DFT results

| formula | symmetry | theory | result |
|---|---|---|---|
| Sr₅Ti₅O₁₃ | P4/m, #83 | r2SCAN | formation energy -3.24 eV per atom |
| arsenic(V) oxide (As₂O₅) | P2₁2₁2₁, #19 | r2SCAN | magnetic moment 0.00 μB per atom |